| compound | space group | system | method | result |
|---|---|---|---|---|
| titanium nitride | Fm3̄m | ordered alloy with Cu substituting for 1 of 8 Ti atoms, neutral Ti7CuN8 cell of symmetry R3m | RPBE | average lattice parameter a referred to the host unit cell 4.287 Å; mean interaxial angle α in the host-cell setting 90.07 °; mean host-cell angle β 90.07 °; mean lattice angle γ of the host cell 89.93 ° |
| germanium | Fd3̄m | ordered alloy with Si substituting for 1 of 16 Ge atoms, neutral Ge15Si cell of symmetry F-43m | RPBE | average lattice parameter a referred to the host unit cell 5.795 Å |
| copper | Fm3̄m | ordered alloy with Nb substituting for 1 of 16 Cu atoms, neutral Cu15Nb cell of symmetry Im-3m | r2SCAN meta-GGA | average lattice parameter a referred to the host unit cell 3.626 Å |
| InP | F-43m | ordered alloy with Sb on 1 of 8 P sites, neutral In8P7Sb cell of symmetry F-43m | RPBE | average lattice parameter a referred to the host unit cell 6.106 Å |
| ruthenium | P6₃/mmc | ordered alloy with In substituting for 1 of 16 Ru atoms, neutral Ru15In cell of symmetry P-6m2 | GGA-PBEsol | average lattice parameter a referred to the host unit cell 2.712 Å; mean c lattice constant per host cell 4.299 Å |
| W | Im-3m | ordered alloy with Be on 1 of 16 W sites, neutral W15Be cell of symmetry Pm-3m | RPBE | average lattice parameter a referred to the host unit cell 3.175 Å |